glassy InGaZnO₄, O atom (of a hydroxyl; neighbours Ga at 1.96 Å (which has 4 O), Zn at 2.03 Å (4 O), Zn at 2.32 Å (4 O); H at 0.974 Å; 0.97 Å from the defect) at an O vacancy holding two H (charge +2; as one H on metal and a hydroxyl; the missing O was bonded to 1 Ga and 3 Zn; nearest metals Zn at 1.8 Å, Zn at 1.9 Å, Zn at 2.7 Å, Ga at 3.1 Å and In at 3.4 Å) / LAK on r2SCAN geometries (remark: such values missed their lab check; a learned potential made the glass; the sign means little, as η is near 1) / ¹⁷O NMR quadrupolar coupling parameter C_Q: -5.58 MHz / electric field gradient asymmetry parameter: 0.84
amorphous indium gallium zinc oxide with an atomic ratio of In:Ga:Zn = 5:1:3, O atom (neighbours Ga at 1.84 Å (which has 4 O), Ga at 1.91 Å (3 O), In at 2.16 Å (6 O); 3.09 Å from the defect) at an O vacancy (charge 0; the missing O was bonded to 2 In, 1 Ga and 1 Zn; nearest metals Ga at 1.7 Å, Zn at 1.7 Å, In at 2.5 Å, In at 3.0 Å and Ga at 3.5 Å) / HSE06 on r2SCAN geometries (remark: such values missed their lab check; a learned potential made the glass) / ¹⁷O NMR quadrupolar coupling parameter C_Q: 5.15 MHz / electric field gradient asymmetry parameter: 0.51